{"formula": "β-CSi", "case": "palladium in an interstitial position", "xc": "G0W0 from r²SCAN + r²SCAN relaxation energies", "remark": "a lower state may be missing; less sure for a partly filled d or f shell; not converged with the cell's size; not checked against measurements", "trap level Et − Ev (2+/+) [eV]": 0.48, "trap level Et − Ev (+/0) [eV]": 0.96}